Computed values

[r2SCAN] monoclinic KNaH₂SeS (Pm, #6) (remark: doubtful: the cell and its end members may not have kept one structure): ΔE_mix vs. Pm KNaH₂S₂ and Pm KNaH₂Se₂ = 3.384 meV per atom